First-principles data

* rutile MgF2 (P42/mnm), Ir on Mg's site: r2SCAN distance from the Ir atom to its nearest neighbour, F (charge -1) 2.15 Å, displacement of the Ir atom from the lattice site (charge -1) 0.01 Å, distance from the Ir atom to its nearest neighbour, F (charge -2) 2.01 Å, displacement of the Ir atom from the lattice site (charge -2) 0.97 Å, distance from the Ir atom to its nearest neighbour, F (charge -3) 2.07 Å, displacement of the Ir atom from the lattice site (charge -3) 1.03 Å